Computed values

crystal; symmetry; system; method; remark; result
monoclinic Hf-Cu-Zn compound Hf3CuZn8; Cm; neutral Zn monovacancy (VZn) (site 2 of 4), 36 atoms/cell; HSE12s; -; electronic DOS in a window of about ±0.4 eV centered on the Fermi energy 0.537 states/eV per atom
cubic Sc-Hf-Ir-Pd compound ScHfIrPd; F-43m; neutral Hf-on-Ir antisite (HfIr), 32 atoms/cell; r2SCAN; -; electronic DOS in a window of about ±0.4 eV centered on the Fermi energy 0.735 states/eV per atom
trigonal Ru-Rh-Pt compound Ru7Rh2Pt5; P3m1; substitutional Au impurity at the Pt site (AuPt) (site 2 of 5), doped with 20% gold; HSE06; -; electronic DOS in a window of about ±0.4 eV centered on the Fermi energy 0.866 states/eV per atom
cubic Pt-Ag compound Pt7Ag; Fm-3m; neutral Pt-on-Ag antisite (PtAg), 32 atoms/cell; r2SCAN; -; electronic DOS in a window of about ±0.4 eV centered on the Fermi energy 1.259 states/eV per atom
rhombohedral Ga4AlN2As3; R3m; -; vdW-DF; -; electronic DOS in a window of about ±0.4 eV centered on the Fermi energy 0.070 states/eV per atom
hexagonal vanadium zinc nitride V2ZnN; P63/mmc; -; vdW-DF3-opt1; -; electronic DOS in a window of about ±0.4 eV centered on the Fermi energy 0.677 states/eV per atom
hexagonal Ba-Pt-Al compound BaPt4Al6; P-6m2; neutral Pt monovacancy (VPt) (8-fold site), 33 atoms/cell; r2SCAN+rVV10+SOC; -; electronic DOS in a window of about ±0.4 eV centered on the Fermi energy 0.349 states/eV per atom
tetragonal tungsten ruthenium silicide WRu5Si4; P4/mmm; -; BEEF-vdW; doubtful; electronic DOS in a window of about ±0.4 eV centered on the Fermi energy 0.302 states/eV per atom
Ti2Co3Al3; P4mm; neutral Al vacancy (12-fold site), 32-atom cell; HISS; -; electronic DOS in a window of about ±0.4 eV centered on the Fermi energy 0.381 states/eV per atom
orthorhombic Ti-Nb-Al compound Ti5NbAl6; Immm; substitutional Si impurity at the Al site (SiAl) (next to 4 Al, 2 Nb and 6 Ti), 1 out of 18; PBEsol; -; electronic DOS in a window of about ±0.4 eV centered on the Fermi energy 0.753 states/eV per atom
tetragonal Ir-Co-Ni compound IrCo5Ni; I4mm; substitutional In impurity at the Ir site (InIr), 1 out of 5; r2SCAN+rVV10; -; "electronic DOS in a window of about ±0.4 eV centered on the Fermi energy 0.893 states/eV per atom; DOS spin polarization near E_F -57.22 %; maximum site-projected spin moment 2.020 μ_B"
cubic Hf-Ta-Fe compound HfTaFe4; F-43m; substitutional Nb impurity at the Ta site (NbTa), doped with 25% niobium; PBEsol; -; "electronic DOS in a window of about ±0.4 eV centered on the Fermi energy 1.092 states/eV per atom; DOS spin polarization near E_F -18.29 %; net spin magnetization integrated over the cell 23.29 μ_B; maximum site-projected spin moment 1.659 μ_B"
orthorhombic palladium germanide Pd2Ge3; Pnma; -; r2SCAN; -; electronic DOS in a window of about ±0.4 eV centered on the Fermi energy 0.234 states/eV per atom
monoclinic Sr-Pt-Pd compound Sr3PtPd8; C2/m; substitutional Cd impurity at the Pd site (CdPd) (7-fold site), 1 out of 24; r2SCAN+SOC; -; electronic DOS in a window of about ±0.4 eV centered on the Fermi energy 0.571 states/eV per atom
Zr5Te4; I4/m; Cd substituting for Zr (12-fold site), 1 in 15; PBEsol; -; electronic DOS in a window of about ±0.4 eV centered on the Fermi energy 0.562 states/eV per atom
Pb3Sn2HgTe6; Pm; Ga substituting for Pb (site 2 of 3), 1 in 6; r2SCAN; -; electronic DOS in a window of about ±0.4 eV centered on the Fermi energy 0.277 states/eV per atom
cubic Rh-Pd compound RhPd3; Pm-3m; neutral Pd-on-Rh antisite (PdRh), 32 atoms/cell; SCAN+rVV10; -; electronic DOS in a window of about ±0.4 eV centered on the Fermi energy 1.590 states/eV per atom
orthorhombic TaNb5As3P3; Imm2; neutral P monovacancy (VP) (site 1 of 3), 48 atoms/cell; r2SCAN; -; electronic DOS in a window of about ±0.4 eV centered on the Fermi energy 0.304 states/eV per atom
A15 V3Ir; Pm-3n; substitutional Au impurity at the Ir site (Au_Ir), 1 out of 8; optB86b-vdW; -; electronic DOS in a window of about ±0.4 eV centered on the Fermi energy 0.926 states/eV per atom
Ti5IrGa2; I4/mmm; Al substituting for Ga, 12.5% Al; PBEsol; -; electronic DOS in a window of about ±0.4 eV centered on the Fermi energy 0.829 states/eV per atom
tetragonal V-Co-Zn compound V2Co2Zn; P4/mbm; neutral vanadium-on-Zn antisite, 30 atoms/cell; r2SCAN; -; "electronic DOS in a window of about ±0.4 eV centered on the Fermi energy 0.741 states/eV per atom; DOS spin polarization near E_F 8.03 %; net spin magnetization integrated over the cell 4.827 μ_B; maximum site-projected spin moment 2.048 μ_B"
tetragonal Pd-Au-In compound PdAu2In; I-4m2; neutral Au monovacancy (VAu) (site 2 of 2), 32 atoms/cell; optB88-vdW; -; electronic DOS in a window of about ±0.4 eV centered on the Fermi energy 0.355 states/eV per atom
orthorhombic Cr-Ir compound CrIr5; Amm2; -; v2-sregTM; -; electronic DOS in a window of about ±0.4 eV centered on the Fermi energy 0.932 states/eV per atom
cubic manganese mercury selenide MnHg3Se4; P-43m; substitutional Au impurity at the Mn site (AuMn), 1 out of 4; LDA; -; "electronic DOS in a window of about ±0.4 eV centered on the Fermi energy 0.222 states/eV per atom; DOS spin polarization near E_F 55.25 %; net spin magnetization integrated over the cell 13.97 μ_B; maximum site-projected spin moment 4.259 μ_B"
Ca2IrAgC; P4/mmm; neutral Ir vacancy, 30-atom cell; LDA; -; electronic DOS in a window of about ±0.4 eV centered on the Fermi energy 0.395 states/eV per atom
trigonal Hf2ZrSeTe5; P3m1; substitutional Nb impurity at the Hf site (NbHf) (next to 6 Te), 1 out of 8; SOGGA; -; electronic DOS in a window of about ±0.4 eV centered on the Fermi energy 0.325 states/eV per atom
TiPt4Se5Te5; P3m1; neutral Ti interstitial, 45-atom cell; LDA; -; "electronic DOS in a window of about ±0.4 eV centered on the Fermi energy 0.482 states/eV per atom; net spin magnetization integrated over the cell 0.001 μ_B; maximum site-projected spin moment 0.002 μ_B"
tetragonal Ti-Ir-Rh compound Ti4IrRh; P4/mmm; neutral Ti monovacancy (VTi) (next to 1 Ir, 4 Rh and 9 Ti), 24 atoms/cell; v2-sregTM; -; electronic DOS in a window of about ±0.4 eV centered on the Fermi energy 0.826 states/eV per atom
cubic Hf-Co-Al compound HfCo2Al; Fm-3m; substitutional Zr impurity at the Hf site (ZrHf), 1 out of 8; PBEsol; -; "electronic DOS in a window of about ±0.4 eV centered on the Fermi energy 0.552 states/eV per atom; DOS spin polarization near E_F 32.63 %; net spin magnetization integrated over the cell 7.751 μ_B; maximum site-projected spin moment 0.564 μ_B"
MnWB4; P21/m; -; PBEsol; -; "electronic DOS in a window of about ±0.4 eV centered on the Fermi energy 0.381 states/eV per atom; DOS spin polarization near E_F 10.07 %; maximum site-projected spin moment 0.494 μ_B; ΔE_mix vs. R-3m MnB2 and R-3m WB2 45.77 meV per atom"
hexagonal hafnium indium nitride Hf2InN; P63/mmc; neutral Hf-on-In antisite (HfIn), 32 atoms/cell; r2SCAN+SOC; -; electronic DOS in a window of about ±0.4 eV centered on the Fermi energy 0.402 states/eV per atom
trigonal Y-Rh-Ga compound Y2RhGa6; P-3; neutral interstitial N (N_i), 27 atoms/cell; LDA; -; electronic DOS in a window of about ±0.4 eV centered on the Fermi energy 0.430 states/eV per atom